When neutral antisite Cd on the Mg sublattice (Cd_{Mg}) in MgCdZn2O4 in Pm (supercell of 32 atoms) is calculated with HSE06@PBE, the calculated width of the largest electronic gap close to EF is 2.182 eV and the calculated electronic gap between occupied and empty levels is 2.182 eV.
When the (11-20) InAl2P2As surface in P3m1 (film 6.0 angstroms in thickness) is calculated with DFT (PBEsol), the valence band maximum below the vacuum level is 5.40 eV.